Simulation summary

ZB indium(III) phosphide
functional: PBE0
calculated smallest direct gap: 2.007 eV
measured: band gap 1.35 eV (sphalerite, at Γ)

TiSi3O8 in Fmm2, no. 42
functional: r²SCAN
remark: doubtful
electron effective mass: 6.64 mₑ

rock-salt hafnium mononitride in Fm-3m, no. 225
functional: PET-MAD-S 1.6 (machine-learned potential)
bulk modulus B: 231 GPa
measured: bulk modulus 260 GPa

TaSiC2 in P3m1, no. 156
functional: PBE
ρ: 7.776 g/cm3
mean nearest-neighbour distance: 1.973 Å
lattice constant a: 3.238 Å
cell length c: 10.96 Å
average nearest-neighbor distance at the 4-coordinate Ta site: 2.077 Å

TiSiO4 in C2
functional: MACE-MPA-0 (machine-learned potential)
bulk modulus B: 33 GPa

MgCuO2 in P4mm
functional: r²SCAN
calculated E_gap: 0.00 eV

Cu4Ag2Ni in I4mm, no. 107, at a pressure of 16 GPa
functional: r²SCAN
density of states within about 0.2 eV of the Fermi energy: 0.307 states/eV per atom

delafossite CuInO2
functional: HSE06
calculated smallest direct gap: 2.407 eV

Mg2GeSiO6 in R3, no. 146
functional: PBEsol0
calculated smallest direct gap: 7.044 eV

SnHfLaNaO6 in I-4, no. 82, +1.6% axial strain in the [110] direction
functional: r²SCAN
strain energy E_s: 2.376 meV per atom
axial stress under uniaxial loading (tensile positive): 3.822 GPa

ordered Mg0.5Cd0.5Te in Pmn2_1, no. 31
functional: PET-OMat-S+D3(BJ) (machine-learned potential)
formation energy per atom: -0.58 eV/atom

MgB2Cl8 in P-3m1, no. 164
functional: optB88-vdW
electron effective mass: 0.75 mₑ